DFT results

triclinic ordered Sn0.25Ge0.5Si0.25Te1.25S0.75 [P1, triclinic] was studied in PBEsol+D3(BJ) (remark: doubtful: it includes the strain energy of another functional's geometry), where its energy of mixing from SnGe2SiTe8 and SnGe2SiS8 in the P-4 structure equals 5.343 meV/atom. orthorhombic CsKMgSnS4 [I222, orthorhombic] was studied in PBE0-1/3, where its volume equals 27.9 Å³ per atom. Within HSE03, orthorhombic TiTaMo2(001) [Cmcm, orthorhombic] (9.0 Å thin film) is found to have a density of states within about 0.2 eV of the Fermi level of 0.822 states/eV per atom. Within r2SCAN, C substituting for N in Ti3TaN [Pm-3m] (1 in 8) is found to have a lattice constant a of 4.169 Å, a mean distance from the doped site to its 6 nearest neighbours of 2.103 Å and a change in volume per atom of 0.430 %. Within HSE06, the neutral cadmium vacancy (V_Cd) (site 2 of 4) in monoclinic Cd2HgS3 [Cm, monoclinic] (36-atom supercell) (remark: doubtful: the moment doesn't fit the electron count, so bands are partly filled on this k-mesh) is found to have a calculated widest gap near the Fermi level of 1.507 eV, a calculated gap between filled and empty levels of 0.000 eV, a net spin moment of the cell of 1.25 μB and a largest spin moment on one atom of 0.169 μB. A sheet of HfS2 was studied in HSE06, where its calculated widest gap near the Fermi level equals 1.884 eV and its calculated gap between filled and empty levels equals 1.884 eV. Within HSE06, wolframite-type FeVO4(001) [P2/c, monoclinic] (9.5 Å thin film) (remark: not the ground state) is found to have an electron affinity of 5.23 eV. A neutral scandium-on-cobalt antisite defect (Sc_Co) in rhombohedral Sc2CoSnO6 [R3, rhombohedral] (40-atom supercell) was studied in LDA, where its net spin moment of the cell equals 8 μB and its largest spin moment on one atom equals 2.363 μB. The (110) surface of CoPt4 [I4/m] (8.6 Å film) was studied in PET-OMat-S (machine-learned potential), where its surface energy equals 2.48 J/m². Within r²SCAN+SOC, neutral interstitial nitrogen (N_i) in tetragonal CaPt2O4 [P4_2/mmc, tetragonal] (28-atom cell, μi = μi(pure element)) (remark: doubtful: it includes the strain energy of another functional's geometry) is found to have a defect formation energy of 2.57 eV. Calcium substituting for strontium (Ca_Sr) in tetragonal SrMgPt2Zn [I-4m2, tetragonal] (1 of 5 replaced) was studied in MS-B86bl (remark: doubtful: it includes the strain energy of another functional's geometry), where its substitution energy equals -0.06 eV. Within HSE06, In2GaN3 [C2221] is found to have a calculated widest gap near the Fermi level of 1.122 eV and a calculated gap between filled and empty levels of 1.122 eV. Within rev-vdW-DF2, Al substituting for Sn in Sr2CaSnTe4 [P2/m] (1 in 4) is found to have a calculated widest gap near the Fermi level of 0.691 eV and a calculated gap between filled and empty levels of 0.000 eV. Within r2SCAN, the neutral magnesium vacancy (V_Mg) in orthorhombic MgZr3 [Pmmn, orthorhombic] (32-atom supercell) is found to have a density of states within about 0.4 eV of the Fermi level of 1.101 states/eV per atom. The neutral lanthanum vacancy (V_La) in hexagonal LaPt2Ag3 [P6/mmm, hexagonal] (36-atom supercell) was studied in r2SCAN, where its mean outward shift of the defect site's first shell of neighbours equals 0.132 Å and its largest shift of a host atom equals 0.132 Å. Re substituting for Ag in Ag [Fm-3m] (1 in 27) was studied in PBEsol (remark: doubtful), where its substitution energy equals 3.44 eV.